DFT results

Compound & Symmetry & System & Functional & Result & observed \\
\hline
Hg₃Zn₂Se₂Te₃ & Imm2 & - & HSE06 & calculated direct band gap 0.339 eV & - \\
CdHg₃Zn₄Se₈ & P3m1 & +0.8% biaxial strain in the (10-10) plane & HSE06 & calculated direct band gap 0.636 eV; E_strained − E_unstrained 0.935 meV/atom; avg. in-plane stress (+ = tension) 0.714 GPa & - \\
C₁₆H₂₂N₂O₄S & P1 & at 4 GPa & HISS & calculated direct band gap 2.117 eV; harmonic average of the effective mass of holes over crystal directions 0.755 m₀ & - \\
ordered GaTe₀.₂₅Se₀.₇₅ & P6₃mc & +1.5% uniaxial strain along [1-100], other dimensions held & r2SCAN+D4 & calculated direct band gap 0.735 eV & - \\
Tl₂HgSnS₄ & C2 & on the lattice of Cs2HgSnS4 & HSE06 & calculated direct band gap 2.699 eV; harmonic average of the effective mass of holes over crystal directions 0.953 m₀ & - \\
InGaO₃ & P6₁ & - & HSEsol & calculated direct band gap 3.553 eV & InGaO3 (β-Ga2O3 type, C2/m): band gap = 3.3 eV (approximate) \\
In₄GaB₂P₇ & Imm2 & on the lattice of In4GaB2As7 & HSEsol & calculated direct band gap 0.936 eV & - \\
GeIBr₂ & C2/m & - & evGW0@r2SCAN & calculated direct band gap 5.210 eV & - \\